DFT results

Compound	System	Theory	Remark	Electronic reaction energy ΔEr [eV]	Thermodynamic driving force as ΔG of reaction at 200 °C, each gas at 1 bar [eV]	Thermodynamic driving force as ΔG of reaction at 300 °C, each gas at 1 bar [eV]	Thermodynamic driving force as ΔG of reaction at 400 °C, each gas at 1 bar [eV]
reaction MoO2Br2(g) + 3 SiHCl3(g) + 5 H2(g) → MoSi2(s) + SiBr2(g) + 9 HCl(g) + 2 H2O(g)	-	r2SCAN+rVV10//rev-vdW-DF2	this method missed its lab check, putting depositions too far uphill	6.29	4.40	3.94	3.50
reaction Ti(N(CH3)2)2Cl2(g) + 3 SiH3Cl(g) → TiSi2(s) + 2 CH3NCH2(g) + SiCl2(g) + 4 H2(g) + 3 HCl(g)	-	rev-vdW-DF2	this method missed its lab check, putting depositions too far uphill	6.16	2.09	1.36	0.61
reaction Ir(C2H4)2Cp(g) + 9/4 H2O(g) → Ir(s) + 7/8 CpH(g) + 7/4 C2H4(g) + 9/8 CO2(g) + 21/8 H2(g)	-	RPBE//rev-vdW-DF2	this method missed its lab check, putting depositions too far uphill	0.52	-2.03	-2.44	-2.86
reaction Ni(tmeda)Cl2(g) + 2/7 O2(g) → Ni(s) + 6/7 tmeda(g) + 2/7 HCN(g) + 4/7 CO(g) + 2 HCl(g)	tmeda: tetramethylethylenediamine	RPBE//rev-vdW-DF2	this method missed its lab check, putting depositions too far uphill	0.42	-1.79	-2.18	-2.57
reaction Co(tmeda)Cl2(g) + 2/7 O2(g) → Co(s) + 6/7 tmeda(g) + 2/7 HCN(g) + 4/7 CO(g) + 2 HCl(g)	tmeda: tetramethylethylenediamine	r2SCAN+rVV10//rev-vdW-DF2	this method missed its lab check, putting depositions too far uphill	1.91	-0.09	-0.43	-0.78
reaction Cu(hfac)2(g) + 16/3 NH3(g) → Cu(s) + 3 C2H2(g) + 4 CO(g) + 8/3 N2(g) + 12 HF(g)	hfac: hexafluoroacetylacetonate	r2SCAN+rVV10//rev-vdW-DF2	this method missed its lab check, putting depositions too far uphill	10.40	-2.23	-4.59	-6.95
the reaction 5 Mo((CH3)3CN)2(N(CH3)2)2(g) + Si3H8(g) → Mo5Si3(s) + 10 CH3C(CH2)CH3(g) + 20 HCN(g) + 29 H2(g)	-	rev-vdW-DF2	this method missed its lab check, putting depositions too far uphill	40.74	-2.31	-9.71	-17.17
the reaction Mo(acac)3(g) + 5/4 CH3CH2OH(g) → Mo(s) + 7/2 CH3CCC(CH3)O(g) + 15/4 H2O(g)	acac: acetylacetonate	rev-vdW-DF2	this method missed its lab check, putting depositions too far uphill	8.49	3.55	2.59	1.65
reaction 1/2 [RuCl2(CO)3]2(g) + Zn(C2H5)2(g) → Ru(s) + ZnCl2(g) + C2H4(g) + C2H6(g) + 3 CO(g)	-	optB88-vdW//rev-vdW-DF2	this method missed its lab check, putting depositions too far uphill	1.71	-1.56	-2.19	-2.80
the reaction WH2Cp2(g) + 20 O3(g) → W(s) + 10 CO2(g) + 6 H2(g) + 20 O2(g)	-	r2SCAN+rVV10//rev-vdW-DF2	this method missed its lab check, putting depositions too far uphill	-76.14	-86.44	-88.48	-90.49
reaction Cu(P(CH3)3)Cp(g) + 2 AlH3(N(CH3)3)(g) → CuAl(s) + AlCp(g) + 2 N(CH3)3(g) + P(CH3)3(g) + 3 H2(g)	-	r2SCAN+rVV10//rev-vdW-DF2	this method missed its lab check, putting depositions too far uphill	0.26	-2.23	-2.71	-3.18
the reaction Zr(CH3)2Cp2(g) + 37/6 SiH2Cl2(g) → ZrSi2(s) + CpH(g) + 25/6 SiCl2(g) + 7/2 C2H4(g) + 13/6 H2(g) + 4 HCl(g)	-	RPBE//rev-vdW-DF2	this method missed its lab check, putting depositions too far uphill	8.93	3.50	2.41	1.34